First-principles data

1. reaction Rh(C2H4)2(acac)* → Rh(C2H4)2* + acac* on Rh(211) precovered with 1.7 acac per nm², 1.78 nm² cell, acac: acetylacetonate: harmonic transition-state theory on RPBE//rev-vdW-DF2 (remark: a lower path may have been missed; any barrier to entering the layer is left out; DFT didn't follow the whole path; may be too fast, as any rise to the separated fragments isn't counted) log10(s$_{r}$) at 300 °C, with s$_{r}$ the reactive sticking coefficient without blocking by the layer -24.9